Task: estimate the r²SCAN ΔSCF on r²SCAN+rVV10 geometries result for a surface Mo atom (bonded to 2 O and 10 Mo, and to N of the adsorbate; 1.0 Å below the adsorbate-free surface's top heavy atom) beside intact adsorbed ZrCp(NMe2)3 on O-covered Mo(110) (0.50 ML, threefold sites, 2×1) (coverage 0.89 per nm²) (remark: its lab check passed, but had no case like this; at best metastable, as a reacted form is lower).
Answer: core-level Mo 3d5/2 binding energy (from the Fermi level, calibrated to one measured line) 228.32 eV, core-level Mo 3d5/2 binding-energy shift (relative to the substrate's own line) 0.42 eV, initial-state part of the Mo 3d5/2 shift (relative to the substrate's own line) 0.44 eV and final-state (screening) part of the Mo 3d5/2 shift (relative to the substrate's own line) -0.02 eV